Simulation summary

We ran DFT (r2SCAN) on neutral interstitial Hf in HfZr<sub>2</sub>Pd (P4/mmm) (32 atoms/cell) and found that its density of states within about 0.4 eV of the Fermi level is 0.927 states/eV per atom.

We ran r2SCAN-L on TiAlCl<sub>6</sub> (R-3) and found that its density of states within about 0.4 eV of the Fermi level is 0.356 states/eV per atom, its spin polarisation near the Fermi level is 99.86 % and its largest spin moment on one atom is 0.882 μB.

When substitutional Zn on the Co site in B2 cobalt aluminide (Pm-3m) (1 of 16 replaced) is calculated with DFT-PBEsol, the substitution energy is 1.7 eV.

We ran HISS on the (10-10) face of TaNiSi (P-62m) (film thickness 15.9 Å) (remark: doubtful: it includes the strain energy of another functional's geometry) and found that its surface energy is 3.1 J/m2.

We ran DFT (r2SCAN) on NiAgCu<sub>2</sub>In<sub>2</sub> (P3m1) and found that its energy of formation is 0.0 eV/atom.

In experiments on BaBi2O6 (P-31m), the optical gap is 1.93 eV (diffuse reflectance). When BaBi<sub>2</sub>O<sub>6</sub> (P-31m) is calculated with DFT (r2SCAN), the computed band gap is 1.9 eV.

We ran WC on the (100) face of MgZrSb (P4/nmm) (film thickness 10.8 Å) and found that its work function is 3.9 eV.

We ran hybrid DFT (HSE06) on SrCaAg<sub>6</sub> (Pmm2) and found that its computed band gap is 0.0 eV.